Q: What does HSE06 give for a pair made of carbon-site fluorine and silicon-site beryllium in 4H-SiC (4H polytype, charge 0, spin 1/2, on the hexagonal site of Si and the quasi-cubic site of C, about C1 symmetry, nucleus: Be with 3 C at 1.79 to 1.80 Å, part of the defect, 3.58 Å from the atom with the most spin) (remark: this charge is never the stable one)?
A: The ⁹Be hyperfine tensor principal value of least absolute size is 0.00 MHz, the ⁹Be hyperfine eigenvalue with the intermediate magnitude is 0.19 MHz and the principal hyperfine value of Be-9, largest in magnitude is -1.06 MHz.